Computed values

At the r2SCAN+rVV10 level, one H2O molecule in hydrogenated amorphous SiC with 42 atomic percent hydrogen (simulated as Si₄₀C₄₄H₆₀) (TS structure, migration bottleneck in one model cell, d(center–nearest atom) = 1.4 Å in the pristine glass, shortest contact r(H···H) = 1.45 Å) (remark: the glass is a bond-switching model) shows a Bader charge of the molecule of -0.04 e, a longest bond length in the molecule of 0.976 Å, a largest displacement of an atom of the glass of 1.14 Å and a strain energy of the glass of 0.29 eV.

At the r2SCAN+rVV10 level, one Cl2 molecule in organosilicate glass (SiCOH) with two methyl groups to three Si (modelled as Si27C18O45H54) (at one cell's lowest site, centred 2.87 Å from the nearest atom of the undisturbed glass, closest contact Cl to O 2.72 Å, at rest) (remark: the glass is a bond-switching model; for the intact gas, which may also react with the glass) shows a Bader charge of the molecule of -0.03 e, a bond length in the molecule of 1.999 Å, a largest displacement of an atom of the glass of 0.35 Å and a strain energy of the glass of 0.03 eV.

According to r2SCAN+rVV10, one CH4 molecule in H-containing amorphous SiBCN (8 at.% H, simulated as Si₂₈B₂₄N₅₄C₈H₁₀) (static structure, most stable location in one simulation box, center-to-nearest-atom distance in undisturbed glass: 2.84 Å, shortest H···H contact: 2.43 Å) (remark: the glass is a bond-switching model; for the intact gas, which may also react with the glass) has a Bader charge of the molecule of -0.01 e, a longest bond length in the molecule of 1.095 Å, a largest displacement of an atom of the glass of 0.03 Å and a strain energy of the glass of 0.00 eV.

At the r2SCAN+rVV10 level, one NO molecule in amorphous organosilica (SiCOH) with a quarter of its siloxane linkages replaced by Si-CH₂-Si (represented by Si₃₂C₁₆O₄₈H₃₂) (energetically preferred site in one glass model, centered 2.59 Å from the nearest atom of the unperturbed network, closest approach O–H at 2.57 Å, guest at rest) (remark: the glass is a bond-switching model; the search can miss sites where the gas takes an electron or reacts; a lower site may be missing) shows a Bader charge of the molecule of -0.01 e, a share of the free molecule's spin that stays on it of 0.99, a bond length in the molecule of 1.166 Å, a largest displacement of an atom of the glass of 0.05 Å and a strain energy of the glass of 0.00 eV.

According to r2SCAN+rVV10, one CO molecule in Si₂₈B₆P₄O₇₅ glass (a borophosphosilicate with Si, B and P in the atomic proportions 14:3:2) (static structure, most stable location in one simulation box, center-to-nearest-atom distance in undisturbed glass: 2.84 Å, shortest O···O contact: 2.89 Å) (remark: the glass is a bond-switching model) has a Bader charge of the molecule of 0.00 e, a bond length in the molecule of 1.136 Å, a largest displacement of an atom of the glass of 0.13 Å and a strain energy of the glass of 0.02 eV.

At the r2SCAN+rVV10 level, one NO molecule in Si₃₀C₁₀O₅₅H₃₀ model of organosilicate glass (SiCOH) with a methyl-to-silicon ratio of 1:3 (transition state with closest guest–host pair O···H at 2.44 Å, in one cell's bottleneck centred 1.8 Å from the nearest atom of the glass without the guest) (remark: the glass is a bond-switching model; the search can miss sites where the gas takes an electron or reacts; the top is approximate, as no saddle converged) shows a Bader charge of the molecule of -0.01 e, a share of the free molecule's spin that stays on it of 0.99, a bond length in the molecule of 1.165 Å, a largest displacement of an atom of the glass of 1.11 Å and a strain energy of the glass of 0.11 eV.

At the r2SCAN+rVV10 level, one HF molecule in OSG network (SiCOH) of composition Si₂₂C₂₂O₃₃H₆₆ with as many CH3 groups as silicon atoms (transition state with closest guest–host pair H···O at 1.57 Å, in one cell's bottleneck centred 0.51 Å from the nearest atom of the glass without the guest) (remark: the glass is a bond-switching model; a lower path may be missing) shows a Bader charge of the molecule of -0.05 e, a bond length in the molecule of 0.960 Å, a largest displacement of an atom of the glass of 2.07 Å and a strain energy of the glass of 0.36 eV.

At the r2SCAN+rVV10 level, one CO2 molecule in amorphous silicon nitride with 20 at.% incorporated H (SiN:H, simulated as Si₄₄N₆₂H₂₆) (energetically preferred site in one glass model, centered 2.11 Å from the nearest atom of the unperturbed network, closest approach O–H at 2.07 Å, guest at rest) (remark: the glass is a bond-switching model; for the intact gas, which may also react with the glass) shows a Bader charge of the molecule of -0.07 e, a longest bond length in the molecule of 1.172 Å, a largest displacement of an atom of the glass of 0.57 Å and a strain energy of the glass of 0.12 eV.

At the r2SCAN+rVV10 level, one H2 molecule in a-SiO₂ (energetically preferred site in one glass model, centered 3.06 Å from the nearest atom of the unperturbed network, closest approach H–O at 2.78 Å, guest at rest) (remark: a learned potential made the glass) shows a Bader charge of the molecule of 0.00 e, a bond length in the molecule of 0.746 Å, a largest displacement of an atom of the glass of 0.02 Å and a strain energy of the glass of 0.00 eV.

At the r2SCAN+rVV10 level, one triplet O2 molecule in amorphous SiOCN with 11% H (modelled as Si40O40N18C10H14) (at one cell's bottleneck, in a ring of 11 Si, 1 C, 3 N and 7 O atoms, centred 2.2 Å from the nearest atom of the undisturbed glass, closest contact O to H 2.36 Å, at the transition state) (remark: the glass is a bond-switching model; the search can miss sites where the gas takes an electron or reacts) shows a Bader charge of the molecule of -0.02 e, a share of the free molecule's spin that stays on it of 0.99, a bond length in the molecule of 1.226 Å, a largest displacement of an atom of the glass of 0.14 Å and a strain energy of the glass of 0.04 eV.

According to r2SCAN+rVV10, one CO molecule in a-Si₄O₅N₂ (energetically preferred site in one glass model, centered 2.86 Å from the nearest atom of the unperturbed network, closest approach C–O at 2.70 Å, guest at rest) (remark: a learned potential made the glass; for the intact gas, which may also react with the glass) has a Bader charge of the molecule of -0.02 e, a bond length in the molecule of 1.139 Å, a largest displacement of an atom of the glass of 0.08 Å and a strain energy of the glass of 0.03 eV.

According to r2SCAN+rVV10, one CO molecule in hydrogenated amorphous silicon (a-Si:H) containing 10% hydrogen (H₁₂Si₁₀₈ supercell) (energetically preferred site in one glass model, centered 2.5 Å from the nearest atom of the unperturbed network, closest approach O–H at 2.53 Å, guest at rest) (remark: a learned potential made the glass; for the intact gas, which may also react with the glass) has a Bader charge of the molecule of -0.07 e, a bond length in the molecule of 1.138 Å, a largest displacement of an atom of the glass of 0.14 Å and a strain energy of the glass of 0.02 eV.